First-principles data

* Na₂SrBe₂F₈ in R3̄m: r2SCAN shifted to the HSE06 gap direct absorption edge (α = 1 μm⁻¹) 9.71 eV, calculated absorption onset relative to the band gap 0.23 eV, direct absorption edge (α = 10 μm⁻¹) 10.16 eV, optical absorption coefficient for vertical transitions at a wavelength of 589 nm 0.00 per μm, ideal solar conversion efficiency of a 0.5 micron thick PV cell without phonon-assisted absorption 0.0 %
* MgP₄O₁₁ in Cmce: r2SCAN shifted to the HSE06 gap direct absorption edge (α = 1 μm⁻¹) 8.30 eV, calculated absorption onset relative to the band gap 0.99 eV, direct absorption edge (α = 10 μm⁻¹) 9.25 eV, optical absorption coefficient for vertical transitions at a wavelength of 589 nm 0.00 per μm, ideal solar conversion efficiency of a 0.5 micron thick PV cell without phonon-assisted absorption 0.0 %